Simulation summary

LC-ωPBE predicts that C5N4 (R3c, #161) (at 1 GPa) has a computed E_gap of 13.4 eV.

HSE06 predicts that ordered AlAs0.25Sb0.75 (P-4m2, #115) (+2% uniaxial strain along [100], other dimensions held) has a computed E_gap of 1.5 eV.